Calculated properties

formula  space group  system  method  remark  result
ordered Ga0.625Al0.375Sb  Cm, no. 8  Se on the Sb site (site 2 of 8), 1 in 24  PET-MAD-S 1.6+D3(BJ) (machine-learned potential)  -  substitution energy -0.15 eV
Mn3Ir(1 1 1) surface  Pm-3m, no. 221  8.2 Å film  rev-vdW-DF2  doubtful  work function 5.28 eV
Mg2Sn2GeO8  C2/m  Sb substituting for Sn, 1 in 4  HSE  -  calculated widest gap near the Fermi level 3.129 eV; calculated gap between filled and empty levels 0.000 eV
Cs2YbBrCl3  Immm  -  r²SCAN  -  volume 36.8 Å³/atom
Fe3GaAl2  P4/mmm, no. 123  -  r²SCAN  doubtful: the average over energy may be far from the value at the Fermi level itself, and can even change the other way  spin polarisation near the Fermi level -17.05 %
Sr2Pd3Ge  R-3m  neutral Pd vacancy, 24-atom cell, from the pure elements  SG4  -  defect formation energy 1.71 eV
ScNi4Au  F-43m, no. 216  neutral missing Sc atom, 24-atom cell  r²SCAN  -  mean outward shift of the defect site's first shell of neighbours -0.020 Å; largest shift of a host atom 0.063 Å
Mo4S2Se3Te3  P1  neutral Te-on-S antisite (site 2 of 2), 24-atom cell, from the pure elements  r2SCAN+rVV10+SOC  doubtful: it includes the strain energy of another functional's geometry  defect formation energy 1.33 eV
Ta2WMoP4  P-6m2, no. 187  neutral H interstitial defect, 32-atom cell  r²SCAN  -  density of states within about 0.4 eV of the Fermi level 0.405 states/eV per atom
Co3AlSi5(1 0 0) surface  C2/c, no. 15  11.4 Å film  LDA  -  work function 5.08 eV
PdCo3SiGe3(0 1 0) surface  Cm, no. 8  3.6 Å film  r²SCAN  -  surface energy 1.39 J/m2
RuNiCu2Al4  Amm2, no. 38  neutral missing Ru atom, 32-atom cell  AM05  -  density of states within about 0.4 eV of the Fermi level 0.305 states/eV per atom
HfNb2C2  C2/m, no. 12  Y on the Hf site, 1 in 7  r²SCAN  -  lattice constant a 5.445 Å; lattice constant b 9.937 Å; lattice constant c 3.248 Å; mean distance from the doped site to its 4 nearest neighbours 2.395 Å; change in volume per atom 1.452 %
K3In2Br5  I4/mmm, no. 139  neutral In-on-K antisite (site 1 of 2), 30-atom cell  HSE  -  calculated widest gap near the Fermi level 2.367 eV; calculated gap between filled and empty levels 2.367 eV
Ba3FeBi2O9  P-3m1, no. 164  neutral missing O atom (next to 2 Bi), 30-atom cell  HSE12s  -  net spin moment of the cell 8.444 μB; largest spin moment on one atom 4.187 μB
GaAlSeS  P-3m1  sheet, 2 layers  HISS  -  calculated smallest direct gap 3.812 eV
Y6NiBr10  P-1  Se substituting for Br (site 4 of 5), 1 in 20  N12  doubtful: it includes the strain energy of another functional's geometry  substitution energy 0.86 eV
bcc Cr  -  substitutional Cu, 1 in 32  r2SCAN+rVV10  -  substitution energy 1.31 eV
3R-NbSe2  R3m  Ta substituting for Nb, 25% Ta  r2SCAN+D3(BJ)  doubtful: the cells may differ in a second way, such as a distortion that only some of them made, so their differences needn't come from the stated change  density of states within about 0.4 eV of the Fermi level 0.638 states/eV per atom
MgPt3  Pm-3m, no. 221  neutral missing Mg atom, 32-atom cell  mBEEF  -  density of states within about 0.4 eV of the Fermi level 0.756 states/eV per atom
NbFe4B2  Cmmm, no. 65  -  MACE-MPA-0 (machine-learned potential)  doubtful: it relaxed to a cell whose proportions differ from the given one's by over 8%  lowest optical phonon at the zone centre (negative if imaginary) 147.6 cm⁻¹
IrPTe  Pca21  -  GGA-PBEsol  -  transverse speed of sound in a polycrystal 3.172 km/s; elastic Debye temperature 397.5 K
Yb3Co(1 0 0) surface  Pnma, no. 62  7.1 Å film  r²SCAN  doubtful  surface energy 0.81 J/m2
Na2TiF6  P-31m, no. 162  neutral Li interstitial defect, 27-atom cell  SOGGA  -  net spin moment of the cell 1 μB; largest spin moment on one atom 0.309 μB